Computed values

When the (101) facet of Co₃Ni₂Pd (#123) (film 9.8 angstroms in thickness) is calculated with vdW-DF2 (remark: doubtful: it includes the strain energy of another functional's geometry), the E_surf is 1.6 J/m^2.
When ordered B₂CSe₀.₇₅S₀.₂₅ (#5) is calculated with r²SCAN, the electron band mass is 0.34 mₑ.